DFT results

a-InGaZnO4, O atom (bonded to 1 In, 2 Ga and 1 Zn; 3.80 Å from the defect) at interstitial H (charge +1; as a hydroxyl; nearest metals Zn at 2.2 Å, In at 2.5 Å, In at 2.6 Å, Ga at 2.6 Å and In at 2.7 Å) / DFT-r2SCAN (remark: such values missed their lab check; a learned potential made the glass) / ¹⁷O quadrupole coupling C_Q (eQV_zz/h): 3.71 MHz / η (EFG): 0.69
a-InZnO (In:Zn = 5:1), O atom (bonded to 4 In; 2.79 Å from the defect) at interstitial H (charge +1; as a hydroxyl; nearest metals In at 2.5 Å, In at 2.6 Å, In at 2.7 Å, In at 2.9 Å and In at 3.0 Å) / DFT-r2SCAN (remark: such values missed their lab check; a learned potential made the glass; the sign means little, as η is near 1) / ¹⁷O quadrupole coupling C_Q (eQV_zz/h): 1.71 MHz / η (EFG): 0.92
bare wurtzite ZnO(10-10), ordered monolayer of the phosphonic acid C7H9O3P (R-PO(OH)2 → RPO3H* + H*, R = benzyl, H* on a surface anion), molecules packed at 3.98 per nm², 2 to a cell / optB88-vdW on rev-vdW-DF2 geometries (remark: this kind of calculation missed its lab check; such changes were mostly too negative; protons moved, so the layer isn't quite the equation's product) / coating-induced work function change Δφ from the vacuum level shift under flat-band conditions: -0.04 eV
the gas-phase protolysis GaF3 + HI → GaF2I + HF / PBE0-D3(BJ)//ωB97X-D3(BJ) / ΔH_r(T = 298 K): -56.0 kJ/mol
the Σ3 (441)/(225)[1-10] asymmetric tilt grain boundary in rock-salt MgO / DFT-r2SCAN (remark: not checked against measurements) / work of decohesion to relaxed, pristine free surfaces: 4.72 J m-2 / energy per unit area to cleave the defect-free crystal along the boundary planes: 6.49 J m-2
a-InZnO (In:Zn = 1:1), In atom (bonded to 5 O; 3.06 Å from the defect) at an O vacancy holding one H (charge -1; as H on metal; the missing O was bonded to 2 In and 1 Zn; nearest metals In at 1.9 Å, Zn at 2.1 Å, In at 2.2 Å, In at 3.2 Å and Zn at 3.6 Å) / HSE06 on r²SCAN geometries (remark: such values missed their lab check, which had only other elements; a learned potential made the glass; the structure isn't a minimum in HSE06; it may ionize in a larger cell; metals trap two of the electrons, and in HSE06 such forms are almost never as stable as charge +1) / C_Q (e²qQ/h) of ¹¹⁵In: -242 MHz
amorphous SiOCN with 11% H (modelled as Si40O40N18C10H14), one NO molecule, at one cell's lowest site, centred 2.84 Å from the nearest atom of the undisturbed glass, closest contact O to H 2.57 Å / rev-vdW-DF2 on r²SCAN+rVV10 geometries (remark: not checked against measurements; the glass is a bond-switching model; the search can miss sites where the gas takes an electron or reacts) / incorporation energy relative to the isolated gas species (negative if bound): -0.33 eV
CHF2CFCF3 + H⁻ channel of DEA to gaseous CF3CHFCHF2, parent molecule: 1,1,1,2,3,3-hexafluoropropane / PBE0-D3(BJ)//ωB97X-D3(BJ) (remark: not checked against measurements) / thermochemical reaction threshold ΔE(0 K): 3.51 eV
reactant complex of the gas-phase oxidative addition Ru(PhEt) + CH3OH → RuH(CH3O)(PhEt), triplet; PhEt: ethylbenzene / ωB97X-D3(BJ) (ωB97X-V for some structures) / ΔS(298 K, 1 bar) relative to separated reactants: -151.7 J/(mol K)
Ta_Al substitution at the Σ5 (210)[001] STGB in Cu3Au-type Al3Sc, solute coverage 0.89 atoms/nm² / r²SCAN + Landauer transport (remark: this method missed its lab check on pure metals' clean boundaries; may not be converged) / Δγ_GB (specific resistance change from the clean GB): 0.59 fΩ m² / specific resistance: 2.13 fΩ m² / average reflection probability R: 55.1 % / conductance per area from the Landauer formula: 0.2586 ×10¹⁵ S/m²
gas-phase dissociative ionization e⁻ + BMe2I → BMeI + CH3⁺ + 2 e⁻ / r²SCAN-D4//ωB97X-D3(BJ) (remark: not checked against measurements) / thermochemical reaction threshold ΔE(0 K): 14.24 eV
polar o-HfO2 with 3.12% of the cations replaced by Mg and 1.56% of the O sites left vacant as compensation, lattice-matched to the polar phase's (111) plane under +2% biaxial strain, own minimum-energy orientation, cation disorder from a single Hf31MgO63 SQS / r²SCAN+rVV10 (remark: not checked against measurements) / energy above the polar Pca2_1 film: 0.0 meV per formula unit
initially bare Si(111), with adatoms and rest atoms (2×2), after adsorbing 3.9 H per nm², removal of one surface atom as SiH4(g), 1.53 nm² cell / RPBE//r²SCAN+rVV10 (remark: not checked against measurements; an upper bound) / lowest removal energy found among the sites, with any ligands supplied by the surface: 4.18 eV
h-BN-like ZnO with 50% Mg substitution on the cation sublattice, layers constrained to be planar, on a wurtzite-phase (0001) template at 0% epitaxial strain, single quasirandom Zn24Mg24O48 supercell / DFT-r2SCAN (remark: not checked against measurements) / lattice parameter a: 3.254 Å / lattice constant c: 4.616 Å
bare TiN(100) surface, C atom (bonded to 2 H, C and S) of intact adsorbed EtSH, θ = 0.86 nm⁻² / RPBE ΔSCF on r²SCAN+rVV10 geometries (remark: not checked against measurements; the hole is probably overscreened in this small cell) / core-level C 1s binding-energy shift (relative to C bonded to 2 H, C and S in gaseous EtSH, after adding the adsorbate-free surface's work function): -2.42 eV
the gas-phase dissociative electron attachment e⁻ + InMe(OMe) → InMe + OCH3⁻ / PBE0-D3(BJ)//ωB97X-D3(BJ) (remark: not checked against measurements) / thermochemical reaction threshold ΔE(0 K): 0.39 eV
bond scission in TiI3* yielding TiI2* + I* on Si-terminated TiSi(210) (axes chosen so that b < c < a) / harmonic transition-state theory on r²SCAN+rVV10//rev-vdW-DF2 (remark: the same calculation in rev-vdW-DF2 missed its lab check on barriers) / log10 of the forward rate constant in s⁻¹ at 200 °C: 6.4 / log10 of the forward rate constant in s⁻¹ at 300 °C: 7.4 / log10 of the forward rate constant in s⁻¹ at 400 °C: 8.2 / base-10 logarithm of the per-site reverse rate constant in s⁻¹ at 300 °C and unit coverages: 12.8
single Ti adatom on the Si-terminated (111) surface of C54-TiSi2, top atoms shifted to the lowest form found in the cut's own cell, with a the shortest axis and c the longest / RPBE + transition-state theory with r²SCAN vibrations (remark: the same calculation in r2SCAN missed its lab check on pure metals' adatoms; a lower path may exist; the path runs obliquely to this direction) / log10 of the surface-defect hopping diffusivity in cm²/s at 300 °C, transverse to [-110]: -15.1 / log10 of the surface mass-transport diffusivity δD (cm³/s) at 100 °C across [-110], stoichiometric crystal: -40.8 / log10 of the surface mass-transport diffusivity δD (cm³/s) at 300 °C across [-110], stoichiometric crystal: -30.2 / log10 of the surface mass-transport diffusivity δD (cm³/s) at 400 °C across [-110], stoichiometric crystal: -27.2
a-InZnO (In:Zn = 1:3), Zn atom (bonded to 4 O at 1.98 to 2.05 Å), no defects, quench #1 / r²SCAN with semicore states (remark: such values missed their lab check; a learned potential made the glass) / nuclear quadrupole coupling constant C_Q of ⁶⁷Zn: 22.6 MHz
β-gallium(III) oxide, migration of the Ni interstitial, path: the lowest for long-range travel along one line, charge +1 / DFT-PBEsol (remark: a rival form or path lies close; the supercell may bias an open shell's anisotropy; not checked against measurements) / lowest principal component of the activation elastic dipole tensor, transition state minus the orientation average of the ground state (positive if the crystal expands): -4.3 eV / intermediate principal component of the activation elastic dipole, saddle point minus orientation-averaged ground state (positive if it expands the crystal): -0.7 eV / maximum eigenvalue of the elastic dipole difference P_saddle − ⟨P_gs⟩, with ⟨ ⟩ the average over orientations (positive = expansive): 3.3 eV
AlCl3 on a fluorinated monoclinic HfO2(001) slab with 7.6 F in bridging sites per nm², coverage 0.95 × 10¹⁴ cm⁻², molecular state / rev-vdW-DF2//r²SCAN+rVV10 (remark: not checked against measurements; one of several forms of this termination; the surface is metastable, as it has a lower form) / adsorption energy with respect to 1/2 Al2Cl6(g): -1.39 eV
SiH2I2 adsorbed on Cl-terminated Ge(100)-(2×1) with one Cl per dimer atom, coverage 0.78 × 10¹⁴ cm⁻², molecular state / ωB97M-V//r²SCAN+rVV10 (remark: not checked against measurements; at best metastable, as a reacted form is lower in r2SCAN+rVV10) / binding energy to the surface (negative if bound): -0.38 eV
B2 ruthenium aluminide (Pm-3m) / r²SCAN + SOC (remark: not checked against measurements) / total EPC strength λ: 0.383 / transport e-ph coupling strength λ_tr: 0.407 / logarithmic mean phonon energy, ω_log: 19.5 meV
gas-phase ion-pair formation e⁻ + HfCp2(OMe)2 → HfCp(OMe)2⁺ + Cp⁻ + e⁻ / B2GP-PLYP-D3(BJ)//ωB97X-D3(BJ) (remark: not checked against measurements) / thermochemical reaction threshold ΔE(0 K): 7.55 eV